Simulation summary

compound	method	remark	energy change when the adatom swaps with a surface atom [eV]
a single W adatom on Ru(0001) with Pb in a quarter of its top layer	DFT (PBEsol)	a lower site may have been missed; the adatom is metastable, as it's lower once it enters or rearranges the surface; the added element's arrangement is assumed	-2.702
isolated Co adatom on Mo(110) with 25% Pd in the top layer	r2SCAN+rVV10	functionals disagree on its spin; the added element's arrangement is assumed	-0.808